compound; case; functional; remark; infrared intensity (per cell, summed over both in-plane directions) [km/mol]
α-cristobalite SiO₂(101) surface with 4.9 single silanol groups per nm²; "band of the bend of OH bonded to Hf and Si (mixed with the bend of OH bonded to Si; motion of the slab's own bonds; 2 modes per cell) at the reacting site before the step Hf-O-H* + SiH3(NiPr2) → Hf-O-SiH3* + HNiPr2 (earlier: HfCl4 binds at O-H and loses Cl as HCl, then H2O replaces the grafted group's Cl with OH, releasing HCl (three times)), supercell cross-section 1.6 nm²"; GGA-PBEsol; "not checked against measurements; rough, from few k-points"; 430
Si(100)-(2×1), with one NH2 and one H on each dimer, and every NH2 on the same side of the row; band of the symmetric N-H stretch of NH2 bonded to Si (4 modes per cell) at the reacting site before the step N-H* + HfCl4 → N-HfCl3* + HCl, 1.2 nm² cell; GGA-PBEsol; "not checked against measurements; rough, from few k-points"; 30